When Sc on Ga's site next to interstitial N in wurtzite GaN [P63mc] (charge +1, spin 1, about Cs symmetry, nucleus: Ga with 4 N at 1.92 to 1.96 Å, 4.51 Å from the atom with the most spin, mean of 2 alike) is calculated with r²SCAN on HSE06 geometries (remark: the isotropic part lacks core polarization; in a test radical the isotropic part was over 25% off the all-electron value), the isotropic ⁶⁹Ga hyperfine coupling a is 7.49 MHz and the axial ⁶⁹Ga hyperfine coupling b (A∥ = a + 2b) is 1.09 MHz.